DFT results

## amorphous In-Ga-Zn oxide (In:Ga:Zn = 3:2:1), O atom (bonded to 1 In, 1 Ga and 2 Zn; 2.67 Å from the defect) at interstitial H (charge -1; as H on metal; nearest metals Ga at 1.6 Å, In at 2.3 Å, Zn at 2.7 Å, In at 2.8 Å and In at 3.3 Å)
HSE06 on r2SCAN geometries results
remark: such values missed their lab check; a learned potential made the glass; usually not the lowest form at this charge
C_Q(¹⁷O): -1.71 MHz

## Zr diffusion along the Σ11 (113)[1-10] symmetric tilt grain boundary in fcc Al
RPBE results
remark: the same calculation in r2SCAN missed its lab check
diffusion barrier of the Zr_AlV_Al pair along [1-10]: 0.82 eV
diffusion barrier of the Zr_AlV_Al pair along [33-2]: 1.32 eV

## Ru(0001), with a quarter layer of O in hcp hollows (2×2), band of the antisymmetric deformation of CH3 bonded to three Ru (the higher in wavenumber of 2 such; one mode per cell) at the reacting site after the step AlMe3 → AlMe2* + Me*, simulation cell of 1.0 nm²
PBEsol results
remark: such values missed their lab check in r2SCAN+rVV10; the product may have lower forms
harmonic wavenumber: 1365 cm⁻¹

## bare diamond(100), with symmetric dimers (2×1), C atom (bonded to 3 H and C) of intact adsorbed acetic acid, coverage 0.99 × 10¹⁴ cm⁻²
HSE06 ΔSCF on r2SCAN+rVV10 geometries results
remark: a lower magnetic state wasn't used; at best metastable, as a reacted form is lower
binding energy E$_b$ of the carbon 1s level with respect to the vacuum level of the surface without adsorbates (calibrated to one measured line): 289.74 eV
C 1s core-level shift with respect to the substrate line: -1.26 eV

## wurtzite aluminum nitride, Li-Mg pair (LiAl–MgAl), charge -1, spin 1, about Cs symmetry, nucleus: Al with 4 N at 1.84 to 1.90 Å, 3.87 Å from the atom with the most spin, mean of 2 alike
DD-PBE0 on HSE06 geometries results
²⁷Al quadrupolar coupling constant: 5.52 MHz
local spin population from Voronoi analysis: -0.002 electrons

## Si3N4 on the polar faces of GaN, N atom (bonded to 4 Ga at 1.94 to 1.99 Å; 3.1 Å from the defect's centre; 6.0 Å into the GaN from the interface at the N face (000-1) of GaN) at an N vacancy (charge 0; spin moment 1 μB; 6.0 Å into the GaN from the interface at the N face (000-1) of GaN) in a stack
HSE06 results
remark: one small model of the interface
nitrogen partial atomic charge (IAO scheme, ground state): -0.84 e

## Sr/Si co-substituted wurtzite GaN with cation-site fractions of 25% Sr and 25% Si, fully relaxed, one Ga$_{24}$Sr$_{12}$Si$_{12}$N$_{48}$ SQS, lowest unconstrained polarization switching pathway found for 48 f.u.
HSE06 on r2SCAN+rVV10 geometries results
remark: not checked against measurements; the saddle is unconfirmed
polarization switching barrier: 17.9 meV per formula unit

## cubic scandium trialuminide (Al$_3$Sc) (space group Pm-3m), Hf randomly substituted for Sc, 48% of Sc sites, equivalent to 12.0 per 100 total lattice sites
r2SCAN on PBEsol geometries results
density of states at the Fermi level: 0.28 states/(eV atom)

## gas-phase dissociative ionization e⁻ + Co(EtCp)F → CoF + EtCp⁺ + 2 e⁻
PBE0-D3(BJ)//ωB97X-D3(BJ) results
remark: not checked against measurements; a ground state's spin is unsure
0 K thermochemical threshold energy: 11.32 eV

## O interstitial defect near the HfO$_2$–GaN(0001) interface, depth 3.5 Å in a-HfO$_2$ from interface 1 (Ga-face GaN (0001) against HfO$_2$), coordinated by 3 Hf and 1 O at q = 0, by 4 Hf at q = -2
HSE06 results
remark: one site in one model
net spin magnetic moment in charge state 0: 0.00 Bohr magnetons
closest-neighbor bond length of the O atom, to another O, charge state 0: 1.437 Å
atomic charge of O in the intrinsic atomic orbital basis, charge state 0: -0.42 e

## reaction Co(tmeda)Cl2* → Co(tmeda)Cl* + Cl* on Co(0001), tmeda: tetramethylethylenediamine
harmonic transition-state theory on r2SCAN+rVV10//rev-vdW-DF2 results
remark: the same calculation in rev-vdW-DF2 missed its lab check on barriers; the path may not begin at the reactant's pose; it probably has a faster way to split; no saddle was found on the path; further bonds break past the saddle
base-10 logarithm of the reactive sticking coefficient at 300 °C: 0.0

## isolated Ag atom dissolved in bond-switching-generated amorphous SiO$_2$ of standard density, q = +2 e, Fermi level in mid-gap, arithmetic mean over the global-minimum sites of the cells
PBEsol on r2SCAN geometries results
remark: not checked against measurements; the glass is a bond-switching model
dissolution energy relative to bulk Ag: 5.67 eV
dissolution energy with respect to a free Ag atom: 2.58 eV

## amorphous oxide with a metal composition of In:Ga:Zn = 2:1:2, in the absence of defects
r2SCAN with semicore states results
remark: such values missed their lab check, which had only other elements; a learned potential made the glass
¹¹⁵In C_Q magnitude averaged over sites and over 7 quenched models: 216 MHz
mean absolute C_Q(¹¹⁵In), min. of 7 quenched samples: 207 MHz
largest site-averaged ¹¹⁵In C_Q magnitude among 7 quenched models: 228 MHz
1σ sample-to-sample spread in the mean absolute ¹¹⁵In quadrupolar coupling constant C_Q across 7 quenched samples: 9 MHz

## In on free-standing pristine 1L 1H-WSe$_2$ under +2% biaxial strain (tensile)
rev-vdW-DF2 on r2SCAN+rVV10 geometries results
remark: not checked against measurements
barrier to cross the sheet from its landing position: 4.60 eV

## polar orthorhombic (Pca21) HfO$_2$ with La on 3.12% of the cation sites and H on 1.56% of the anion sites, zero stress, one Hf$_{31}$LaO$_{63}$H SQS supercell, coherent switching path through the t-phase
r2SCAN+rVV10 results
remark: not checked against measurements
polarization switching barrier: 85.8 meV per formula unit
energy of the polarization-reversed state with respect to the starting state, for a fixed dopant arrangement: 13.5 meV per formula unit
P$_{sp}$ (half the switching charge along c): 51.5 μC/cm2

## gaseous As(NEt2)(OH), name: (diethylamido)(hydroxo)arsenic
ωB97M-V//ωB97X-D3(BJ) results
remark: not checked against measurements
adiabatic electron affinity: 0.90 eV

## the gas-phase dissociative electron attachment e⁻ + Te(NH2)(NEt2) → Te(NEt2)⁻ + NH2
ωB97M-V//ωB97X-D3(BJ) results
remark: not checked against measurements
0 K thermochemical threshold energy: 0.53 eV

## polar orthorhombic (Pca21) Hf$_{0.5}$Zr$_{0.5}$O$_2$ with Gd on 12.5% of the cation sites and F on 6.25% of the anion sites, σ = 0, one Hf$_{14}$Zr$_{14}$Gd$_4$O$_{60}$F$_4$ SQS supercell, coherent polarization reversal with polar/spacer layer exchange
HSE06 on r2SCAN+rVV10 geometries results
remark: not checked against measurements
polarization switching barrier: 74.4 meV per formula unit

## one He atom + pristine 1L-MoSe$_2$ (1H phase, no substrate)
RPBE-D3(0) on r2SCAN+rVV10 geometries results
remark: r2SCAN+rVV10 missed its lab check on the few such cases measured; partly strain, at r2SCAN+rVV10's lattice constant
permeation TS energy (gas-phase reference): 4.70 eV
through-plane migration barrier (physisorbed state → TS): 4.72 eV
E(highest point of passage) − E(well inside the opening): 0.15 eV

## zinc-blende SiGe, Hg substituting for Si (HgSi), an ordered alloy, charge 0, spin 1, about C3v symmetry, nucleus: Ge with 4 Si at 2.40 to 2.41 Å, 3.83 Å from the atom with the most spin, mean of 6 alike
HSE06 results
remark: the ground state is unsure; the isotropic part lacks core polarization
isotropic ⁷³Ge hyperfine constant: -3.04 MHz
⁷³Ge axial hyperfine parameter b (defined by A∥ = a + 2b): -1.09 MHz

## molybdenite (molybdenum disulfide) (space group P6$_3$/mmc), Ti-H pair (Ti$_{\mathrm{Mo}}$–H$_{\mathrm{i}}$), 2H polytype, at the measured lattice, charge -1, atom: S with 1 Ti at 2.39 Å and 2 Mo at 2.41 Å, 2.4 Å from the defect
r2SCAN ΔSCF results
remark: such values missed their lab check, which had only other elements
S 2p core-level shift (CLS) referenced to the ideal bulk crystal: -0.94 eV
S 2p BE shift due to initial-state effects, relative to the perfect lattice: -0.96 eV
core-hole screening component of the sulfur 2p XPS chemical shift vs. the defect-free crystal: 0.02 eV

## F adatom on the Si-terminated ZrSi$_2$(021) surface, axis convention c < a < b, Γ_F = 1.6 nm⁻², preferred site
r2SCAN+rVV10 on rescaled rev-vdW-DF2 geometries results
remark: the same calculation in rev-vdW-DF2 missed its lab check on pure metals
F adsorption energy relative to gas-phase HF − ½ H$_2$, negative when exothermic: -1.55 eV

## the reaction SiH4* + Cl* → SiH3* + HCl* on Si/Ti-terminated C54-TiSi2(131) (axes a < b < c)
optB88-vdW//rev-vdW-DF2 results
remark: the same calculation in rev-vdW-DF2 missed its lab check; the path's real top is probably higher; probably too high; only an estimate, as no saddle converged; a reactant or product has no intact minimum
E$_{act}$ vs. separately adsorbed reactants: 1.90 eV

## zinc-blende gallium arsenide (space group F-43m), interstitial Ta atom (Ta$_{\mathrm{i}}$), charge +1, spin 1, about C3v symmetry, nucleus: Ga with 4 As at 2.44 to 2.45 Å, 4.7 Å from the atom with the most spin, mean of 6 alike
DD-PBE0 on HSE06 geometries results
local spin population from Voronoi analysis: 0.008 electrons